Calculated properties

When a defect pair of W at the Mo position and C at the S position in 2H-MoS₂ in P6₃/mmc (2H polytype, at the measured lattice, charge 0, Cs symmetry, local vibrational mode: the highest of 3, mainly a stretch of W-C) is calculated with DFT (r2SCAN), the proportion of the vibrational mode's kinetic energy localised on the carbon of the defect is 0.95, the fraction of the mode's kinetic energy on a W atom 2.02 Å from the defect's C atom is 0.03 and the polar angle θ of the displacement relative to c (defect C) is 78 deg.
We ran hybrid DFT (HSE06) on a defect pair of Sc at the Al position and B at the Al position in wurtzite AlN (lowest-energy configuration for each charge state) (remark: not checked against measurements) and found that its ε(-/0) − Ev is 5.49 eV, its rate of change with pressure of ET − EV for the (0/-1) level is 13 meV/GPa and its d(EC − ET)/dp, 0/-1 level is 31 meV/GPa.
When Cd at the Hf position in ordered Hf₀.₅Zr₀.₅O₂ in P2₁ (alloy with ordered site occupancies) is calculated with r2SCAN with HSE06 band edges (remark: a further charge may be stable), the max. stable charge state q is 0.00 e and the lower limit of the stable charge states is -2 e.
We ran transition-state theory on r2SCAN+rVV10 on the reaction Si-N + HCl → Si-Cl + H-N of one molecule with one Si-N bond in amorphous Hf2Si2O5N2 (at one 1.72 Å bond picked as typical, with the attacked Si bonded to 2 O and 2 N, and the leaving N to 3 Si at angles of 109° and 128° to the bond) (remark: not checked against measurements; a learned potential made the glass; other bonds change too; the search is unsure in glasses with a metal; the attacked bond doesn't fully break; no tunnelling or back reaction) and found that its log10 of the reaction rate per bond in s⁻¹ at 400 °C, in equilibrium with the gas at 1 bar is -10.5 and its log10 of the reaction rate per bond in s⁻¹ at 900 °C, in equilibrium with the gas at 1 bar is -3.8.
We ran hybrid DFT (HSE06) on a defect pair of a vacant O site and Ta at the Zr position in monoclinic ZrO₂ (charge 0, spin 1/2, on the O site with 4 Zr at a mean 2.21 Å, about C1 symmetry, nucleus: Zr with 6 O at 2.08 to 2.22 Å, 3.34 Å from the atom with the most spin) (remark: not checked against measurements) and found that its ⁹¹Zr nuclear quadrupole coupling constant (NQCC) is -40.8 MHz and its quadrupolar asymmetry parameter ηQ is 0.71.
When Si₃H₈* dissociation to SiH₃SiHSiH₃* + H* on the (110) face of Si-terminated Mo₃Si carrying 3.7 N(CH₃)₂ per nm² (surface cell area 1.35 nm²) is calculated with rev-vdW-DF2 (remark: the layer rearranges into a higher form than its reference, and a lower one may exist; the search may have missed a lower arrangement of the layer), the dTS(Si-H), breaking bond is 2.21 Å, the abs(ν_imag) at the TS, rigid slab is 339 cm-1, the net charge on the adsorbate at the saddle point (Bader partitioning) is -1.01 e and the ZPVE correction to the forward barrier height is -0.09 eV.
When gaseous InMe(Me-amd) (name: (N,N'-dimethylacetamidinato)(methyl)indium) is calculated with binary-encounter-Bethe (BEB) theory on Hartree-Fock orbitals with an ωB97M-V threshold (remark: this method missed its lab check), the maximum total EI cross section is 21.2 Å².
We ran DFT (r2SCAN) on a Zn atom (bonded to 4 O; 3.85 Å from the defect) at an O vacancy holding one H (charge +1; as H on metal; the missing O was bonded to 1 Ga and 2 Zn; nearest metals Ga at 1.7 Å, Zn at 1.9 Å, Zn at 2.1 Å, Ga at 3.2 Å and Zn at 3.2 Å) in gallium zinc oxide (amorphous, 1 Ga per 5 Zn) (remark: not checked against measurements; a learned potential made the glass; without the cell's charged background, about 0.2 eV higher per unit of positive charge; with the core hole its sign may differ) and found that its Zn 1s XPS binding energy shift (initial-state approximation) referenced to the mean of all Zn sites in the defect-free film is 0.10 eV and its Zn 1s binding energy shift without final-state effects, relative to the same atom in the absence of the defect is 0.13 eV.